Simulation summary

| Compound | Functional | Remark | φBp [eV] |
|---|---|---|---|
| interface between crystalline Ti3Cd and amorphous HfO2, with 4.5 O/nm² at the interface | r2SCAN with HSE06 band edges | a learned potential made the glass; doubtful | 4.356 |